With r2SCAN, we obtain for the C_N defect in wurtzite AlN (q = -1) a distance between C and its 3 nearest Al neighbours of 1.88 Å, a harmonic carbon–aluminum stretch constant for the 3 closest aluminum atoms of 13.7 eV/Å², a d(C–Al) for the 4th nearest Al atom of 1.91 Å and a C–Al stretching force constant for the 4th nearest Al atom of 12.2 eV/Å².